Calculated properties

Q: What does r2SCAN give for a V_N–O pair near the Al2SiO5/GaN(0001) heterointerface (in the GaN, 1.5 Å away from interface 1 with Al2SiO5, gallium face (0001)) (remark: one site in one model; the defect moves or rebonds away from this site; includes a wider rearrangement of the stack; not checked against measurements)?
A: The binding energy with respect to free atomic oxygen (positive if favorable) for a Fermi level at the GaN valence band edge is 3.99 eV and the BE w.r.t. free O atom (positive = bound, midgap EF in GaN) is 6.35 eV.

Q: What does HSE06 give for an As vacancy with added O near the Al2O3/Ga-terminated GaAs(001) interface (1.7 Å into the GaAs from interface 1, its upper cation-terminated (001) face against Al2O3) (remark: one site in one model; includes a wider rearrangement of the stack; not checked against measurements)?
A: The binding energy of O relative to a free O atom (positive if bound), charge state -1 before and after binding is 5.61 eV.

Task: estimate the HSE06 result for a regular Si-Si bond with an added O atom near the Si4O5N2/Si(001) interface (a-Si4O5N2 side of interface 2, d = 0.1 Å) (remark: one site in one model; a lower state of another sort isn't counted; the defect moves or rebonds away from this site; not checked against measurements).
Answer: binding energy of O relative to a free O atom (positive if bound), charge state 0 before and after binding 6.08 eV, E_bind (isolated O atom reference, EF = E_VBM(Si), > 0 if bound) 6.08 eV, O detachment energy to a free atom (electron chemical potential at Si midgap, positive if bound) 6.08 eV and O binding energy with respect to the isolated atom, Fermi energy at the conduction-band edge of Si (positive if binding is favourable) 6.08 eV

Q: What does HSE06 give for an N vacancy with added O near the interface of Si3N4 on Si(001) (0.3 Å into the amorphous Si3N4 from interface 1) (remark: one site in one model; a nearby site is lower; a lower state of another sort isn't counted; the defect moves or rebonds away from this site; includes a wider rearrangement of the stack; its depth differs with its charge; not checked against measurements)?
A: The binding energy of O relative to a free O atom (positive if bound), charge state +1 before and after binding is 10.59 eV and the E_bind (isolated O atom reference, EF = E_VBM(Si), > 0 if bound) is 10.59 eV.

Q: What does r2SCAN+rVV10 give for V_S + O near the interface of amorphous HfO2 on single-layer WS2 (distance to interface 1 = 1.5 Å, in 1L-WS2) (remark: one site in one model; not checked against measurements)?
A: The binding energy of O relative to a free O atom (positive if bound), charge state 0 before and after binding is 7.44 eV, the O binding energy vs. the free atom, positive when bound, EF at the 1L-WS2 VBM is 7.44 eV, the O binding energy vs. the free atom, positive when bound, EF at the 1L-WS2 mid-gap is 7.44 eV and the binding energy relative to a free O atom, positive if bound, Fermi level at the conduction-band bottom of 1L WS2 is 7.06 eV.

Task: estimate the HSE06 result for a dangling bond on a Si atom back-bonded to three Si atoms, with O added, near the interface between HfSiO4 and Si(001) (depth 0.6 Å in the Si, lower (001) face against HfSiO4, interface 2) (remark: one site in one model; the site was built around H, so may be tight; a lower structure may be missing; the passivant also bonds to other atoms; the defect moves or rebonds away from this site; its rebonding leaves an atom further out short of a bond; not checked against measurements).
Answer: binding energy of O relative to a free O atom (positive if bound), charge state +1 before and after binding 4.79 eV